Computed values

With DFT-r2SCAN, we obtain for Au at the coincidence interface of Cu(111) with Si-terminated 3C-SiC(111) (one solute atom per 0.72 nm², matched at 13:9 surface cells, rotated by 13.9°, SiC strained by -1.4% and -1.4%) (remark: not checked against measurements; an idealized interface, with no sites tried inside the SiC; the conductor would break within itself first; includes a transfer of charge that parted faces wouldn't have) an E_seg,FS (solute, bulk Cu substitutional site to SiC fracture surface, negative if bound) of -0.54 eV.
Calculations on decohesion between adjacent (110) planes in cubic vanadium nitride (Fm-3m, no. 225) (cut between atomic planes 1.45 Å apart, with V and N outermost on both sides) with r²SCAN+rVV10 on r²SCAN geometries (remark: not checked against measurements; a lower magnetic state may have been missed; in r2SCAN the structure is unstable, or nearly so, even before it's strained; may depend on the slab's thickness; r2SCAN probably overstates the clean faces' magnetism) yield a relaxed W_sep (1×1 cell, total for the two surfaces) of 3.62 J/m2.
With RPBE//rev-vdW-DF2, we obtain for breakdown of Hf(NH$_{2}$)F$_{2}$ already adsorbed on Hf/N-terminated HfN(100) into HfF$_{2}$* and NH$_{2}$* (remark: this method puts whole depositions too far uphill) a reaction energy with each species adsorbed separately of 0.80 eV.
With ωB97M-V//r²SCAN+rVV10, we obtain for the reaction O-ZnMe* + H → O-Zn* + CH4 (ligand's removal by a hydrogen atom; following O-H* + ZnMe2 → O-ZnMe* + CH4; the grafted Zn is bonded to one O of the surface) on hydroxylated α-cristobalite SiO2(101) with 4.9 single silanols per nm² (1.63 nm² cell) (remark: not checked against measurements) a ΔE_ads before reaction (negative if bound) of 0.05 eV, a net reaction energy including product desorption, from separated reactants to separated products of -1.45 eV, an E(adsorbed products) − E(separated reactants), before desorption of -1.59 eV and a ΔE_des of the gaseous product of 0.14 eV.
Calculations on the etch step (*Ge)2(*SiH)Ge• + ClF3(g) → (*Ge)2(*SiH)GeF + ClF2(g) (the dangling bond taking F from ClF3) on hydrogen-passivated Si0.5Ge0.5(100)-2×1 surface with a single H bonded to every dimer atom (1.22 nm² cell) with r²SCAN+rVV10 (remark: this method missed its lab check on barriers; no saddle was found; one random arrangement of the alloy; semilocal DFT tends to lower or remove radicals' barriers) yield a barrier height above the first point on the reaction path of 0.00 eV.
With RPBE on r²SCAN geometries, we obtain for a Pt substitutional on Ta in hexagonal tantalum nitride (P-62m, no. 189) (the lowest of the inequivalent sites) (remark: not checked against measurements; may not be converged with the cell's size) a defect formation energy of dissolved Pt, chemical potentials fixed by bulk Pt and bulk Ta of 3.81 eV.
With HSE06 on r²SCAN geometries, we obtain for an O atom (bonded to 3 In; 2.47 Å from the defect) at an O vacancy holding two H (charge 0; as two H on metals; the missing O was bonded to 1 In, 2 Ga and 1 Zn; nearest metals Ga at 1.7 Å, Zn at 1.8 Å, In at 2.2 Å, Ga at 3.1 Å and In at 3.7 Å) in In-Ga-Zn oxide (amorphous, 2:1:1 metal atomic ratio) (remark: such values missed their lab check; a learned potential made the glass) a C_Q(¹⁷O) of 5.81 MHz.
Calculations on the P-H pair (P_{Si}–H_{i}) in zircon-type ZrSiO4 (charge 0) with DFT-r2SCAN (remark: such values missed their lab check) yield an O 1s binding energy shift from the defect-free crystal in the initial-state approximation, for one atom 3.7 Å from the defect centre (lower value of 2 site types at this distance) of -0.07 eV, an O 1s BE shift vs. defect-free bulk in the initial-state approximation (single atom 3.7 Å from the defect centre, higher-valued of 2 environments at this distance) of 0.03 eV, an initial-state chemical shift of the oxygen 1s binding energy for one atom 3.8 Å from the centre of the defect, referenced to the perfect lattice of -0.06 eV and an initial-state chemical shift of the oxygen 1s binding energy for one atom 4.0 Å from the centre of the defect, referenced to the perfect lattice of -0.13 eV.
Calculations on the C-vacancy pair (C_{i}–V_{Al}) in tetragonal zirconium trialuminide (I4/mmm, no. 139) (vacancy on the 4e Al site, in a hole beside the vacant site, D023 structure) with DFT-PBEsol (remark: not checked against measurements) yield a formation energy relative to that of off-center C on Al's site, at the 4e Al site of -0.34 eV, a formation energy relative to the most stable C site in the extreme Al-rich limit, where a native defect has zero formation energy of 1.80 eV, a formation energy relative to the most stable C site in the extreme Zr-rich limit, where a native defect has zero formation energy of 0.93 eV and a defect formation energy relative to the lowest-energy C site, with chemical potentials halfway between their extremes of 1.36 eV.
With r²SCAN on HSE06 geometries, we obtain for the Ca-Ge pair (Ca_{Al}–Ge_{Al}) in α-alumina (R-3c, no. 167) (charge +2, spin 1, about C1 symmetry, nucleus: Al with 6 O at 1.80 to 2.19 Å, 2.19 Å from the atom with the most spin) a ²⁷Al quadrupolar coupling constant of -6.67 MHz and a ∫(ρ↑ − ρ↓) dV over the atom's Voronoi cell of -0.005 electrons.
Calculations on the etch step CH3Cl(g) → CH3 (on 1 Ir) + Cl (on 3 Ir) (CH3Cl breaking its C-Cl bond) on bare Ir(111) (1.02 nm² cell) with transition-state theory on rev-vdW-DF2//r²SCAN+rVV10 (remark: not checked against measurements; a lower path may exist) yield a log10 of the rate per empty site in s⁻¹ for gas-phase reactant at 1 Torr crossing the barrier at 25 °C of -8.8, a log10 of the rate per empty site in s⁻¹ for gas-phase reactant at 1 Torr crossing the barrier at 250 °C of -3.9, a log10 of the rate per empty site in s⁻¹ for gas-phase reactant at 1 Torr crossing the barrier at 600 °C of -1.0, a log10 of the kinetic constant in s⁻¹ for the adsorbed molecule passing over the barrier at 25 °C of -6.0, a log10 of the kinetic constant in s⁻¹ for the adsorbed molecule passing over the barrier at 250 °C of 2.3 and a log10 of the kinetic constant in s⁻¹ for the adsorbed molecule passing over the barrier at 600 °C of 6.7.
Calculations on CH3CH2CH2CH2* → CH3CH2CH2CH* + H* on Al/Cu-terminated η2-CuAl(001) (axes b < c < a) with RPBE//rev-vdW-DF2 (remark: the barrier may be too low, as DFT didn't follow the whole path) yield an activation barrier relative to the adsorbed reactant of 1.97 eV.
With DFT-r2SCAN, we obtain for c-BN:Ge (F-43m) with Ge_B on 6.25% of B sites, 5.3×10²¹ cm⁻³ (periodic array of neutral dopants, at the undoped r2SCAN lattice, no spin-orbit coupling) (remark: the same calculation in HSE06 missed its lab check) a calculated Δ(EC − EV) of the pristine host with the same density n of jellium-compensated electrons of -0.047 eV, an optical effective mass of the undoped host with the same number of electrons added in a jellium background of 0.478 m0 and an unscreened plasma frequency of the undoped host with the same number of electrons in a jellium background of 3.91 eV.
Calculations on rock salt Al0.75Sc0.25N with Mg on 2.08% of the cation sites and Hf on 2.08% of the cation sites (stress-free, one quasi-random Al34Sc12HfMgN48 cell) with HSE06 on r²SCAN+rVV10 geometries (remark: the same calculation in r2SCAN+rVV10 missed its lab check) yield an energy difference from the wurtzite phase, E − E_wurtzite of 149.7 meV per formula unit.
Calculations on an O atom (bonded to 1 In, 1 Ga and 1 Zn; 3.90 Å from the defect) at interstitial H (charge -1; as a hydroxyl; nearest metals Zn at 2.5 Å, Ga at 2.7 Å, In at 2.7 Å, Zn at 2.7 Å and In at 2.9 Å) in In-Ga-Zn oxide (amorphous, 3:1:1 metal atomic ratio) with LAK on r²SCAN geometries (remark: such values missed their lab check; a learned potential made the glass; it may ionize in a larger cell; metals trap two of the electrons, and in HSE06 such forms are almost never as stable as charge +1) yield a C_Q(¹⁷O) of 4.40 MHz.
With transition-state theory on ωB97M-V//r²SCAN+rVV10, we obtain for the ligand transfer F* + PCl3 → Cl* + PFCl2, which hands Cl to a top Ga atom (originally bonded to 3 F and 2 O) on fluorinated beta-Ga2O3(010), 11.6 F/nm² (1.37 nm² cell) (remark: r2SCAN+rVV10 missed its lab check on barriers; the surface is metastable, as it has a lower form) a log10 of the rate per empty site in s⁻¹ for gas-phase reactant at 1 Torr crossing the barrier at 150 °C of 1.3, a log10 of the rate per empty site in s⁻¹ for gas-phase reactant at 1 Torr crossing the barrier at 250 °C of 1.2, a log10 of the rate per empty site in s⁻¹ for gas-phase reactant at 1 Torr crossing the barrier at 350 °C of 1.2, a log10 of the kinetic constant in s⁻¹ for the adsorbed molecule passing over the barrier at 150 °C of 4.0, a log10 of the kinetic constant in s⁻¹ for the adsorbed molecule passing over the barrier at 250 °C of 5.7 and a log10 of the kinetic constant in s⁻¹ for the adsorbed molecule passing over the barrier at 350 °C of 6.8.
With ωB97M(2) with measured sublimation enthalpies and rev-vdW-DF2's formation energy of the solid, we obtain for the reaction RuCp2(g) + 5/2 AlH(CH3)2(g) → RuAl(s) + 3/2 Al(CH3)3(g) + 7/2 CH3CCH(g) (remark: the same calculation in ωB97M-V missed its lab check) a ΔH(298 K) of reaction of 2.68 eV.
Calculations on an O atom (bonded to 1 In, 2 Ga and 1 Zn; 3.64 Å from the defect) at an O vacancy holding one H (charge +1; as H on metal; the missing O was bonded to 1 In and 2 Zn; nearest metals Zn at 1.9 Å, In at 1.9 Å, Zn at 1.9 Å, Ga at 3.5 Å and Ga at 3.7 Å) in In-Ga-Zn oxide (amorphous, 1:2:1 metal atomic ratio) with LAK on r²SCAN geometries (remark: such values missed their lab check; a learned potential made the glass; includes a lasting rearrangement of the glass; the sign means little, as η is near 1) yield a C_Q(¹⁷O) of -2.53 MHz.
With ωB97X-D3(BJ), we obtain for gaseous V(SiH3)Cl3 a permanent dipole moment of 0.92 D.
With HSE06-D3(BJ)//r²SCAN+rVV10, we obtain for the reaction Pb(NMe2)* + F* + Ga(NMe2)3(g) → Pb(NMe2)2* + GaF(NMe2)2(g) at a top Pb atom (originally bonded to 7 F) on β-PbF2(111) (1.35 nm² cell) (remark: not checked against measurements; may include a rearrangement of the surface) a reaction energy of the ligand's uptake of 0.53 eV.
Calculations on a near-interface H_i at the GaN(0001)/HfO2 interface (4.6 Å into the amorphous HfO2 from interface 2, the N face, (000-1), of GaN against HfO2, bonded to 1 O at charge +1, bonded to 3 Hf at charge -1) with DFT-HSE06 (remark: one site in one model; a metastable level; the H stays a proton, with its electrons on the stack's own atoms; this method missed its lab check; includes rebonding) yield a mass-weighted displacement ΔQ between charge states 0 and -1 of 7.0 amu^½ Å.
With LAK on r²SCAN geometries, we obtain for an O atom (bonded to 2 Ga and 1 Zn; to 2 Ga without the defect; 3.46 Å from the defect) at an O vacancy holding one H (charge -1; as H on metal; the missing O was bonded to 2 Ga and 1 Zn; nearest metals Ga at 1.8 Å, Ga at 1.9 Å, Ga at 3.1 Å, Ga at 3.1 Å and Zn at 3.3 Å) in amorphous ternary oxide containing gallium and zinc in a mole ratio of 2 to 1 (remark: such values missed their lab check; a learned potential made the glass; metals trap two of the electrons) a C_Q(¹⁷O) of 5.43 MHz.
Calculations on a single Nb adatom at a square-microfacet (A-type) step on the Ru(0001) surface with DFT-PBEsol (remark: the same calculation in r2SCAN+rVV10 missed its lab check on metal adatoms) yield a ΔE_ads at the bottom of the step, from the free atom (negative for exothermic adsorption) of -8.586 eV.
Calculations on a Co substitutional on Ti in rutile titanium dioxide (charge 0, spin 1/2, about C1 symmetry, nucleus: Co with 6 O at 1.85 to 1.91 Å, part of the defect and with the most spin) with DD-PBE0 on HSE06 geometries (remark: transition-metal guests' couplings missed their lab check; a lower, rearranged state exists; the orbital term is left out, and may be large) yield a ⁵⁹Co isotropic hyperfine parameter a of -115 MHz and an axial part (A∥ − A_iso)/2 of the ⁵⁹Co hyperfine coupling of -123 MHz.